| Crystal | Case | Functional | Remark | Result |
|---|---|---|---|---|
| surface reaction N(CH3)2(ads) + H2O(ads) → HN(CH3)2(ads) + OH(ads) on Mo(110) | - | rev-vdW-DF2 | this method missed its lab check | barrier height from the separately adsorbed reactants 0.43 eV |
| interstitial B in the Σ5 (310)[001] symmetric tilt GB of CaF2-structured NiSi2 | one segregated atom for every 0.92 nm² of boundary | RPBE | not checked against measurements | energy of the solute at its most stable segregation site minus that at an interstitial site in bulk NiSi2 -2.95 eV |